Simulation summary

Compound  Symmetry  Case  Theory  Remark  A_iso(¹¹⁵In) [MHz]  Anisotropic ¹¹⁵In hyperfine interaction constant b (A∥ = a + 2b) [MHz]
bixbyite In2O3  -  Fe substituting for In, charge +1, spin 2, on the In site with 6 O at a mean 2.19 Å, about C2 symmetry, nucleus: In with 6 O at 2.16 to 2.32 Å, 3.81 Å from the atom with the most spin, mean of 2 alike  DD-PBE0 on HSE06 geometries  the isotropic part lacks core polarization  10.2  0.55
ZnGaInO4  P2/m  N substituting for O, Ga and Zn ordered in rows, charge +1, spin 1, on the O site with 2 Ga and 2 Zn at a mean 1.99 Å, about Cs symmetry, nucleus: In with 6 O at 2.15 to 2.25 Å, 3.12 Å from the atom with the most spin  r²SCAN on HSE06 geometries  this charge is never the stable one; the isotropic part lacks core polarization  -25.9  -0.18